Simulation summary

Formula & Case & Theory & Remark & Result \\
\hline
oxidative attack of aqueous H2O2, accompanied by the F⁻ ion, on the Ge–Si bond of the SiGe model cluster Ge(SiH3)2(OH)-SiH3 & stepwise oxidation mechanism, with 3 additional explicit waters, etchant as a preformed complex at 1 M & ωB97M-V/SMD//B3LYP-D4 & this method missed its lab check; ωB97M-V's barriers for Ge and SiGe are far above those from measured etch rates & Gibbs energy barrier at 25 °C (largest rise from the reactants or any minimum reached first) 69.5 kJ/mol; log10 of the Eyring rate per bond in s⁻¹ (25 °C, 1 mol/L of preassociated etchant) 0.6 \\
O-O-bond-conserving cleavage of the Si-N bond of Si(NH2)3-N(SiH3)2 by H2O2 in water (cluster model of silicon nitride) & 3 additional explicit H₂O, etchant at 1 mol L⁻¹, associative reaction path & ωB97M-V/SMD//B3LYP-D4 & this method missed its lab check; probably overstates the barrier, as another protonated group would leave first; rough, as its top isn't a saddle; ωB97M-V's Si-N barriers are far below those from measured etch rates & Gibbs energy barrier at 25 °C (largest rise from the reactants or any minimum reached first, even off the path) 79.0 kJ/mol; log10 of the Eyring rate per bond in s⁻¹ (25 °C, 1 mol/L of etchant) -1.1; log10 of the second-order Eyring rate constant per bond in L mol⁻¹ s⁻¹ (25 °C, dilute limit) 2.6 \\
the aqueous cleavage of the Hf-O bond of Hf(OH)3-OSi(OH)3 (a cluster model of a silicate of Hf) by HF & 3 further explicit waters, etchant at 1 mol/L, a path on which the metal first binds the new group & ωB97M-V/C-PCM//B3LYP-D4 & this method missed its lab check; the metal has fewer neighbors than in many solids, so may react far more easily than its film; the metal may hold too few waters; ωB97M-V's barriers on metals are below measured ones; forms with a further bridge, which can be much lower, were left out & Gibbs energy barrier at 25 °C (largest rise from the reactants or any minimum reached first) 53.4 kJ/mol; log10 of the Eyring rate per bond in s⁻¹ (25 °C, 1 mol/L of etchant) 3.4 \\
breaking of the Si-N bond by HF2⁻(aq) in SiN_x modeled as the cluster Si(OH)3-NH2 & 1 supplementary explicit water, [etchant] 1 mol/L, associative route offered as an alternative to the lowest one found & r²SCAN-D4/SMD//B3LYP-D4 & this method missed its lab check; with so few waters the barrier may be far off; ωB97M-V's Si-N barriers are far below those from measured etch rates & Gibbs energy barrier at 25 °C (largest rise from the reactants or any minimum reached first) 38.0 kJ/mol \\
oxidation of the Si-Si bond of SiH(SiH3)(OH)-SiH3 (Si cluster model) by H2O2(aq) with F⁻(aq) & stepwise oxidation mechanism, with 3 additional explicit waters, etchant as a preformed complex at 1 M & ωB97M-V/C-PCM//B3LYP-D4 & this method missed its lab check & Gibbs energy barrier at 25 °C (largest rise from the reactants or any minimum reached first) 66.5 kJ/mol; log10 of the Eyring rate per bond in s⁻¹ (25 °C, 1 mol/L of preassociated etchant) 1.1 \\
aqueous-phase scission of the silicon–oxygen bond in SiF3-OSiH3 (a molecular model for SiO2) by the F⁻ ion & 1 further explicit water, etchant at 1 mol/L, associative path & r²SCAN-D4/SMD//B3LYP-D4 & this method missed its lab check; with so few waters the barrier may be far off & Gibbs energy barrier at 25 °C (largest rise from the reactants or any minimum reached first, even off the path) 67.0 kJ/mol; log10 of the Eyring rate per bond in s⁻¹ (25 °C, 1 mol/L of etchant) 1.0 \\
aqueous cleavage of the Si-O bond of Si(OSiH3)3-OH (a cluster model of SiO2) by OH⁻ with N(CH3)4⁺ & 3 additional explicit water molecules, 1 M preassociated etchant, associative pathway & ωB97M-V/C-PCM//B3LYP-D4 & this method missed its lab check & Gibbs energy barrier at 25 °C (largest rise from the reactants or any minimum reached first) 67.2 kJ/mol; log10 of the Eyring rate per bond in s⁻¹ (25 °C, 1 mol/L of preassociated etchant) 1.0 \\
Si–Ge bond cleavage in SiH(GeH3)2-GeH3 (a cluster model of SiGe) by NH2O⁻ in aqueous solution & 3 additional explicit H₂O, etchant at 1 mol L⁻¹, associative reaction path & r²SCAN-D4/SMD//B3LYP-D4 & this method missed its lab check; ωB97M-V's barriers for Ge and SiGe are far above those from measured etch rates & Gibbs energy barrier at 25 °C (largest rise from the reactants or any minimum reached first) 61.3 kJ/mol; log10 of the Eyring rate per bond in s⁻¹ (25 °C, 1 mol/L of etchant) 2.1 \\
reaction of HF with Sn(OH)2F–OSn(OH)3 (model compound for SnO2) that cleaves the Sn–O linkage in aqueous solution & 3 additional explicit waters, etchant concentration 1 mol/L, via initial coordination of the entering group to the metal & PBE0-D3(BJ)/SMD//B3LYP-D4 & this method missed its lab check; the metal has fewer neighbors than in many solids, so may react far more easily than its film; the metal may hold too few waters; ωB97M-V's barriers on metals are below measured ones; forms with a further bridge, which can be much lower, were left out & Gibbs energy barrier at 25 °C (largest rise from the reactants or any minimum reached first) 51.0 kJ/mol \\
aqueous-phase oxidation by H2O2 of the Si-H bond in silicon modeled as a Si(SiH3)3-H cluster & alternative to the lowest reaction path found, via single-step oxidation, 2 extra explicit waters, c(etchant) = 1 mol/L & r²SCAN-D4/SMD//B3LYP-D4 & this method missed its lab check; a closed shell was kept, though an open one is lower & Gibbs energy barrier at 25 °C (largest rise from the reactants or any minimum reached first) 96.1 kJ/mol \\
the aqueous cleavage of the Si-Si bond of Si(OH)3-SiH2CH3 (a cluster model of carbon-doped silicon) by HF2⁻ & 3 further explicit waters, etchant at 1 mol/L, an alternative to the lowest path found, associative path & PBE0-D3(BJ)/SMD//B3LYP-D4 & this method missed its lab check & Gibbs energy barrier at 25 °C (largest rise from the reactants or any minimum reached first) 88.6 kJ/mol \\
the aqueous oxidation of the Si-Si bond of Si(OH)F-Si on an edge of a ten-atom cage cut from silicon and capped with H, as on a (100) face (a cluster model of silicon) by peracetic acid with HF & 3 further explicit waters, etchant at 1 mol/L, its parts already together, an alternative to the lowest path found, multistep oxidation & ωB97M-V/C-PCM//B3LYP-D4 & this method missed its lab check & Gibbs energy barrier at 25 °C (largest rise from the reactants or any minimum reached first) 78.5 kJ/mol \\
Si-N bond cleavage in Si(OH)3-N(SiH3)2 (silicon nitride cluster model) by CH3COOH in water & 3 additional explicit H₂O, etchant at 1 mol L⁻¹, associative reaction path & ωB97M-V/C-PCM//B3LYP-D4 & this method missed its lab check; ωB97M-V's Si-N barriers are far below those from measured etch rates & Gibbs energy barrier at 25 °C (largest rise from the reactants or any minimum reached first) 83.3 kJ/mol; log10 of the Eyring rate per bond in s⁻¹ (25 °C, 1 mol/L of etchant) -1.8 \\
peracetic acid-mediated oxidation of the Si–H bond of Si(GeH3)3-H (a molecular model of SiGe) in water & microsolvated by 3 additional H2O, etchant at 1 M, multistep oxidative route, not the lowest identified & ωB97M-V/C-PCM//B3LYP-D4 & this method missed its lab check & Gibbs energy barrier at 25 °C (largest rise from the reactants or any minimum reached first) 148.9 kJ/mol \\
reaction of H3PO4 with Zr(OH)3–OZr(OH)3 (model compound for ZrO2) that cleaves the Zr–O linkage in aqueous solution & 4 additional explicit waters, etchant concentration 1 mol/L, via initial coordination of the entering group to the metal & ωB97M-V/C-PCM//B3LYP-D4 & this method missed its lab check; a lower path may exist; the metal has fewer neighbors than in many solids, so may react far more easily than its film; the metal may hold too few waters; ωB97M-V's barriers on metals are below measured ones; forms with a further bridge, which can be much lower, were left out & Gibbs energy barrier at 25 °C (largest rise from the reactants or any minimum reached first, even off the path) 86.1 kJ/mol; log10 of the Eyring rate per bond in s⁻¹ (25 °C, 1 mol/L of etchant) -2.3 \\
the aqueous cleavage of the Si-Cl bond of Si(SiH3)3-Cl (a cluster model of silicon after a halogen's etch) by F⁻ & 3 further explicit waters, etchant at 1 mol/L, associative path & LC-ωPBE-D3(BJ)/SMD//B3LYP-D4 & this method missed its lab check; rough, as its top isn't a saddle & Gibbs energy barrier at 25 °C (largest rise from the reactants or any minimum reached first) 34.6 kJ/mol; log10 of the Eyring rate per bond in s⁻¹ (25 °C, 1 mol/L of etchant) 6.7 \\
the aqueous cleavage of the Sn-O bond of Sn(OH)3-OSn(OH)3 (a cluster model of SnO2) by H3PO4 & 3 further explicit waters, etchant at 1 mol/L, a path on which the metal first binds the new group & r²SCAN-D4/SMD//B3LYP-D4 & this method missed its lab check; the metal has fewer neighbors than in many solids, so may react far more easily than its film; the metal may hold too few waters; ωB97M-V's barriers on metals are below measured ones; forms with a further bridge, which can be much lower, were left out & Gibbs energy barrier at 25 °C (largest rise from the reactants or any minimum reached first) 47.9 kJ/mol; log10 of the Eyring rate per bond in s⁻¹ (25 °C, 1 mol/L of etchant) 4.4 \\
the aqueous oxidation of the Ge-Si bond of GeH(SiH3)2-SiH3 (a cluster model of SiGe) by H2O2 with F⁻ & 3 further explicit waters, etchant at 1 mol/L, its parts already together, a second alternative to the lowest path found, multistep oxidation & ωB97M-V/C-PCM//B3LYP-D4 & this method missed its lab check; ωB97M-V's barriers for Ge and SiGe are far above those from measured etch rates & Gibbs energy barrier at 25 °C (largest rise from the reactants or any minimum reached first) 88.9 kJ/mol \\
neutral aqueous hydrolysis of TaO(OH)2–OTaO(OH)2 (a cluster mimicking Ta2O5) at the Ta–O bond & extra explicit H2O: 2, medium: pure water, reaction: hydrolysis & ωB97M-V/SMD//B3LYP-D4 & this method missed its lab check; rough, as its top isn't a saddle; the metal has fewer neighbors than in many solids, so may react far more easily than its film; the metal may hold too few waters; ωB97M-V's barriers on metals are below measured ones; forms with a further bridge, which can be much lower, were left out & Gibbs energy barrier at 25 °C (largest rise from the reactants or any minimum reached first) 53.8 kJ/mol; log10 of the Eyring rate per bond in s⁻¹ (25 °C, in pure water) 3.4 \\
the aqueous oxidation of the Ge-H bond of GeH3-H by H2O2 with NH3 & 3 further explicit waters, etchant at 1 mol/L, its parts already together, one-step oxidation & PBE0-D3(BJ)/SMD//B3LYP-D4 & this method missed its lab check; B3LYP-D4 and ωB97M-V disagree, so the saddle may be misplaced; ωB97M-V's barriers for Ge and SiGe are far above those from measured etch rates & Gibbs energy barrier at 25 °C (largest rise from the reactants or any minimum reached first) 134.3 kJ/mol; log10 of the Eyring rate per bond in s⁻¹ (25 °C, 1 mol/L of preassociated etchant) -10.7 \\
H3O⁺-assisted cleavage of the Si–N bond of Si(NH2)3-NH2 (a Si3N4 model cluster) by H3PO4 in water & 3 additional explicit water molecules, 1 M preassociated etchant, associative pathway & LC-ωPBE-D3(BJ)/SMD//B3LYP-D4 & this method missed its lab check; ωB97M-V's Si-N barriers are far below those from measured etch rates & Gibbs energy barrier at 25 °C (largest rise from the reactants or any minimum reached first) 63.0 kJ/mol; log10 of the Eyring rate per bond in s⁻¹ (25 °C, 1 mol/L of preassociated etchant) 1.8 \\
neutral aqueous hydrolysis of SiF3–OSi(OH)3 (a cluster mimicking SiO2) at the Si–O bond & associative mechanism in pure water, 6 extra explicit H2O, alternative to the lowest-energy path found & LC-ωPBE-D3(BJ)/SMD//B3LYP-D4 & this method missed its lab check; rough, as a constrained structure stands in for a saddle & Gibbs energy barrier at 25 °C (largest rise from the reactants or any minimum reached first) 35.5 kJ/mol \\
reaction in which Br2 in water oxidizes the indium–nitrogen bond of the InN model cluster InCl2(H2O)-NH2 & microsolvated by 3 additional H2O, c(etchant) = 1 mol/L, oxidation in multiple steps & ωB97M-V/SMD//B3LYP-D4 & this method missed its lab check; rough, as its top isn't a saddle; the metal has fewer neighbors than in many solids, so may react far more easily than its film; the metal may hold too few waters; ωB97M-V's barriers on metals are below measured ones & Gibbs energy barrier at 25 °C (largest rise from the reactants or any minimum reached first) 69.8 kJ/mol; log10 of the Eyring rate per bond in s⁻¹ (25 °C, 1 mol/L of etchant) 0.6 \\
aqueous cleavage of the Si-O bond of Si(C(CH3)3)(CH3)2-OSiH3 (a cluster model of a silylated oxide or low-k film) by F⁻ & 3 additional explicit H₂O, etchant at 1 mol L⁻¹, associative reaction path & LC-ωPBE-D3(BJ)/SMD//B3LYP-D4 & this method missed its lab check & Gibbs energy barrier at 25 °C (largest rise from the reactants or any minimum reached first) 121.7 kJ/mol; log10 of the Eyring rate per bond in s⁻¹ (25 °C, 1 mol/L of etchant) -8.5 \\
reaction in which H2O2 in water oxidizes the germanium–silicon bond of the SiGe model cluster Ge(SiH3)(OH)2-SiH3 & no further explicit waters, etchant at 1 mol/L, an alternative to the lowest path found, multistep oxidation & ωB97M-V/SMD//B3LYP-D4 & this method missed its lab check; ωB97M-V's barriers for Ge and SiGe are far above those from measured etch rates & Gibbs energy barrier at 25 °C (largest rise from the reactants or any minimum reached first) 118.7 kJ/mol \\
hydrated F⁻ and NH4⁺ cleaving the Ge-Ge bond of GeH(OH)2-GeH3, a cluster model of Ge & associative alternative to the most favorable pathway found, 1 M etchant as a preformed complex, 3 added explicit waters & PBE0-D3(BJ)/SMD//B3LYP-D4 & this method missed its lab check; ωB97M-V's barriers for Ge and SiGe are far above those from measured etch rates & Gibbs energy barrier at 25 °C (largest rise from the reactants or any minimum reached first) 119.4 kJ/mol \\
aqueous oxidation of the Si-As bond of SiH2(OH)-AsH2 (a cluster model of arsenic-doped silicon) by ClO⁻ & microsolvated by 3 additional H2O, etchant at 1 M, multistep oxidative route, not the lowest identified & DLPNO-CCSD(T)/CBS//B3LYP-D4 plus ωB97M-V/SMD solvation & this method missed its lab check; only the oxidant's O transfer was searched, and its Cl transfer may be much faster & Gibbs energy barrier at 25 °C (largest rise from the reactants or any minimum reached first) 46.2 kJ/mol \\
reaction of HF with Ge(OH)3–OGe(OH)3 (model compound for GeO2) that cleaves the Ge–O linkage in aqueous solution & 2 additional explicit H₂O, etchant at 1 mol L⁻¹, associative reaction path & r²SCAN-D4/SMD//B3LYP-D4 & this method missed its lab check & Gibbs energy barrier at 25 °C (largest rise from the reactants or any minimum reached first) 27.9 kJ/mol; log10 of the Eyring rate per bond in s⁻¹ (25 °C, 1 mol/L of etchant) 7.9 \\
aqueous cleavage of the Si-O bond of Si(CH=CH2)(CH3)2-OSiH3 (a cluster model of a silylated oxide or low-k film) by water & direct mechanism in pure water, no adduct, 3 extra explicit H2O & ωB97M-V/C-PCM//B3LYP-D4 & this method missed its lab check & Gibbs energy barrier at 25 °C (largest rise from the reactants or any minimum reached first) 152.8 kJ/mol; log10 of the Eyring rate per bond in s⁻¹ (25 °C, in pure water) -14.0 \\
oxidative attack of peroxyacetic acid on the Si-C bond of Si(OH)2F-CH3 (a low-k organosilicate cluster model) in aqueous solution & microsolvated by 3 additional H2O, c(etchant) = 1 mol/L, oxidation in multiple steps & r²SCAN-D4/SMD//B3LYP-D4 & this method missed its lab check; B3LYP-D4 and ωB97M-V disagree, so the saddle may be misplaced & Gibbs energy barrier at 25 °C (largest rise from the reactants or any minimum reached first) 85.0 kJ/mol; log10 of the Eyring rate per bond in s⁻¹ (25 °C, 1 mol/L of etchant) -2.1 \\
the aqueous cleavage of the Si-N bond of Si(NH2)3-NH2 (a cluster model of silicon nitride) by HF2⁻ & 4 further explicit waters, etchant at 1 mol/L, an alternative to the lowest path found, associative path & ωB97M-V/C-PCM//B3LYP-D4 & this method missed its lab check; ωB97M-V's Si-N barriers are far below those from measured etch rates & Gibbs energy barrier at 25 °C (largest rise from the reactants or any minimum reached first) 48.9 kJ/mol \\
HF/H3O⁺-mediated aqueous Si-O bond scission in Si(OH)3-OSi(CH3)3, modelling a silylated oxide or a low-k film & 3 additional explicit water molecules, 1 M preassociated etchant, associative pathway & ωB97M-V/C-PCM//B3LYP-D4 & this method missed its lab check & Gibbs energy barrier at 25 °C (largest rise from the reactants or any minimum reached first) 75.5 kJ/mol; log10 of the Eyring rate per bond in s⁻¹ (25 °C, 1 mol/L of preassociated etchant) -0.4 \\